crystal  space group  functional  remark  E$_{form}$ [eV per atom]
CoPd7  Fm-3m  HSE06  -  -0.21
trigonal Co$_5$Ni$_2$Ge$_4$  P3m1  mBEEF  doubtful: it includes the strain energy of another functional's geometry  -0.19
rhombohedral KNa$_2$P  R3m  PET-MAD-S 1.6 (machine-learned potential)  -  -0.38
Ti5ZnGa2  I4/mmm  HSE06  doubtful: it includes the strain energy of another functional's geometry  -0.28